DFT results

formula, symmetry, system, functional, remark, formation energy [eV]
Ru3Cu3Al2, R-3m, "neutral Ru-on-Al antisite, 32-atom cell, from the pure elements", PET-MAD-S 1.6 (machine-learned potential), -, 1.34
HfO₂, "P4₂/nmc, tetragonal", "neutral hafnium vacancy (VHf), 24-atom cell, Hf-rich", DFT (LDA), doubtful: it includes the strain energy of another functional's geometry, 17.54
TaC, "P6₃mc, hexagonal", "neutral tantalum vacancy (VTa) (site 2 of 2), 32-atom cell, Ta-rich", PW91, doubtful: it includes the strain energy of another functional's geometry, 3.92
Mg₂Cd₂SeTe₃, "Pmmm, orthorhombic", "neutral selenium vacancy (VSe), 32-atom cell, from the pure elements", r2SCAN+D3(BJ)-ATM, doubtful: it includes the strain energy of another functional's geometry, 2.80
Ti₅CP₄, "C2/m, monoclinic", "neutral phosphorus vacancy (VP) (site 1 of 2), 30-atom cell, from the pure elements", DFT-PBEsol, -, 1.74
CdMnS2, R3m, "neutral Cd vacancy, 28-atom cell, from the pure elements", DFT-PBEsol, -, 2.02
Hf₃ZrO₈, "I-42m, tetragonal", "neutral copper interstitial defect (Cuᵢ), 24-atom cell, from the pure elements", DFT-PBE, -, 5.51
Mg3B2O6, Pnnm, "neutral Mg vacancy (site 1 of 2), 44-atom cell, from the pure elements", DFT-PBEsol, -, 9.51
AgCu₄Al₅, "Cm, monoclinic", "neutral silver-on-copper antisite (AgCu) (next to 2 Ag, 7 Al and 3 Cu), 30-atom cell, from the pure elements", PET-OMAD-S (machine-learned potential), -, 0.47
Co₃NiSi₄, "R3, rhombohedral", "neutral silicon vacancy (VSi) (next to 6 Co, 1 Ni and 6 Si), 32-atom cell, from the pure elements", DFT-PBEsol, -, 1.78
CSi3, Pm, "neutral Si vacancy (site 2 of 9), 24-atom cell, C-rich", RPBE, doubtful: it includes the strain energy of another functional's geometry, 0.04
rocksalt LiF, -, "neutral lithium vacancy (VLi), 54-atom cell, Li-rich", PET-OMat-S (machine-learned potential), -, 4.94